{"formula": "fluorine-passivated β-Ga2O3(010) with 11.6 fluorine atoms per nm²", "case": "reaction Ga(OCH3)* + F* + Si(CH3)3(OCH3)(g) → Ga(OCH3)2* + SiF(CH3)3(g) at a top Ga atom (originally bonded to 3 F and 2 O), periodic surface cell, 1.37 nm² in area", "xc": "HSE06-D3(BJ)//r2SCAN+rVV10", "remark": "not checked against measurements; the surface is metastable, as it has a lower form", "reaction energy of the ligand's uptake [eV]": -0.61}
{"formula": "TiN (100) surface, bare before adsorption, with 5.6 × 10¹⁴ Br atoms/cm² adsorbed", "case": "reaction HBr(g) → Br(surface) + 1/2 H2(g), periodic surface cell, 0.71 nm² in area", "xc": "RPBE//r2SCAN+rVV10", "remark": "not checked against measurements", "mean ΔE_rxn from zero up to this coverage [eV]": -1.12}
{"formula": "pair of neutral V and Fe atoms in vacuum", "case": "lowest electronic state found, relative to the separated-atom limit", "xc": "scalar-relativistic r2SCAN", "remark": "not checked against measurements; r2SCAN's free V atom has a configuration that isn't the lowest in CCSD(T)", "interaction energy at a separation of 0.8 Å [eV]": 153.3, "interaction energy at a separation of 0.9 Å [eV]": 86.78, "interaction energy at a separation of 1 Å [eV]": 48.57, "interaction energy at a separation of 1.1 Å [eV]": 25.89, "interaction energy at a separation of 1.2 Å [eV]": 12.40, "interaction energy at a separation of 1.3 Å [eV]": 4.889}
{"formula": "restructured clean m-HfO2(001) after substituting 2 F for each of 2.8 O atoms per nm²", "case": "periodic surface cell, 1.05 nm² in area", "xc": "r2SCAN+rVV10", "mean net atomic charge (Bader) before modification, surface Hf that gains 2 added F neighbours [e]": 2.65, "mean Bader charge of surface Hf bonded to 2 added F, after modification [e]": 2.74, "mean d(Hf–O) of intact back bonds, pre-modification, surface Hf receiving 2 added F [angstrom]": 2.091, "d_bb(Hf–O), mean over intact back bonds, after modification, surface Hf bonded to 2 added F [angstrom]": 2.093}
{"formula": "Ti on Ta's site in amorphous Ta36Si14N50", "case": "mean over sites", "xc": "r²SCAN", "remark": "not checked against measurements; a learned potential made the glass; only 1 site gave a value", "substitution energy with bulk Ti and bulk Ta as reference states [eV]": -1.29}
{"formula": "centrosymmetric orthorhombic (Pbcn) HfO2 with Y dopants on 3.12% and Nb dopants on 3.12% of the metal sites", "case": "zero external stress, random alloy modelled by one Hf30YNbO64 SQS", "xc": "HSE06 on r2SCAN+rVV10 geometries", "remark": "not checked against measurements", "calculated E_gap (counting any defect levels) [eV]": 5.22}
{"formula": "InGaZnO4 (amorphous, 6.9 surface OH per nm²)", "case": "surface Ga atom (bonded to 4 O, and to F of the adsorbate; 1.5 Å below the adsorbate-free surface's top heavy atom) beside reacted F2 (split into F (on Ga and Zn) and F (on Ga)), adsorbate coverage of 0.86 per nm²", "xc": "r2SCAN on r2SCAN+rVV10 geometries", "remark": "one small patch, and a learned potential made the glass; the surface is metastable, as it has a lower form; other products may be lower", "Bader atomic charge q(Ga) in the electronic ground state [e]": 1.97, "q_Bader(Ga) with the core hole (hole charge included) [e]": 2.36}
{"formula": "a-SiO2 with an OH site density of 4.1 sites/nm²", "case": "reaction OH* + PhCOOH → C7H5O2* + H2O (PhCOOH = benzoic acid), 1.45 nm² supercell, gas pressure 10 Pa", "xc": "transition-state theory on rev-vdW-DF2//r2SCAN+rVV10", "remark": "this method missed its lab check on sticking probabilities; an unconfirmed saddle; one patch of a glass that a learned potential made; the slab has a lower form; with estimated vibrations", "log10(r_net / s⁻¹) per site at 150 °C, competing reactions neglected": 0.0, "log10(r_net / s⁻¹) per site at 250 °C, competing reactions neglected": 0.2, "log10(r_net / s⁻¹) per site at 350 °C, competing reactions neglected": 0.1, "log10(r_net / s⁻¹) per site at 450 °C, competing reactions neglected": 0.0}
{"formula": "zinc-blende Si0.5Ge0.5", "case": "point defect Rh_Si, atomically ordered alloy, net magnetization 0 μB/cell (q = +1), 1 μB/cell (q = 0)", "xc": "DD-r2SCAN", "remark": "the same atoms are lower as another defect; such values missed their lab check", "vertical transition energy for radiative electron capture, initial charge state +1 [eV]": 0.49, "vertical photoionization energy for electron emission from charge state 0 [eV]": 0.75, "vertical photoluminescence energy for hole capture at charge 0 [eV]": 0.34, "vertical photoionization energy for hole emission from charge state +1 [eV]": 0.61}
{"formula": "substitutional W impurity at a lattice site 4.1 Å beneath the (111) surface of Cu", "xc": "r2SCAN+rVV10 on rescaled rev-vdW-DF2 geometries", "remark": "the same calculation in rev-vdW-DF2 missed its lab check on pure metals", "substitution energy of W for Cu relative to bulk W and bulk Cu [eV]": 2.36}
{"formula": "the aqueous cleavage of the Si-N bond of Si(NH2)2F-NHSiH3 (a cluster model of silicon nitride) by water (helped by NH4⁺)", "case": "3 further explicit waters, etchant at 1 mol/L, associative path", "xc": "ωB97M-V/C-PCM//B3LYP-D4", "remark": "this method missed its lab check; ωB97M-V's Si-N barriers are far below those from measured etch rates", "ΔG‡ at 25 °C (maximum rise in G from the reactants or any prior minimum) [kJ mol⁻¹]": 53.4, "base-10 logarithm of the per-bond Eyring rate in s⁻¹ at 25 °C and an etchant concentration of 1 mol L⁻¹": 3.4}
{"formula": "O-O dimer formed by self-trapped holes (peroxide, defect charge +2) in an amorphous oxide with cation ratio In:Ga:Zn = 1:4:1", "case": "localized within a few Å of an O site at the valence band maximum, originally coordinated by two Ga (1.83, 1.84 Å) and one Zn (1.96 Å), Fermi level at the CBM, referenced to the pristine film", "xc": "DD-PBE0", "remark": "a learned potential made the glass; not checked against measurements, and a related check on crystals missed; one site in one model", "formation energy in charge state +2 [eV]": 4.75}
{"formula": "splitting of chemisorbed SiCl3F into adsorbed SiCl2F and a chlorine adatom on Si-terminated MoSi2(112) with the tetragonal structure", "xc": "rev-vdW-DF2", "remark": "this method missed its lab check", "forward barrier E_a,fwd, referenced to the adsorbed reactant [eV]": 0.59, "energy of the activated complex relative to the reactant in the gas phase [eV]": 0.20}
{"formula": "clean (001) surface of monoclinic WO3", "case": "ordered monolayer of the phosphonic acid C4H11O3P (R-PO(OH)2 → RPO3H* + H*, R = butyl, H* on a surface anion), molecular coverage 1.84 nm⁻², 1 per periodic cell", "xc": "rev-vdW-DF2", "remark": "this kind of calculation missed its lab check; such tilts were far too large; protons moved, so the layer isn't quite the equation's product", "θ_tilt of the chains (vs surface normal) [degrees]": 97}
{"formula": "atomic F adsorbed on bare anatase TiO2(001)", "case": "0.78 adsorbates per nm²", "xc": "r2SCAN+rVV10", "remark": "the real surface's reconstruction is left out; a bond of the surface opens", "shortest F_ads–Ti_surf bond distance [angstrom]": 1.78}
{"formula": "gaseous FNO2", "case": "name: nitryl fluoride", "xc": "ωB97X-D3(BJ)", "harmonic frequency ω_1 (of 6 modes, lowest first) [cm⁻¹]": 600, "harmonic frequency ω_2 (of 6 modes, lowest first) [cm⁻¹]": 637, "harmonic frequency ω_3 (of 6 modes, lowest first) [cm⁻¹]": 794, "harmonic frequency ω_4 (of 6 modes, lowest first) [cm⁻¹]": 873, "harmonic frequency ω_5 (of 6 modes, lowest first) [cm⁻¹]": 1408, "harmonic frequency ω_6 (of 6 modes, lowest first) [cm⁻¹]": 1901}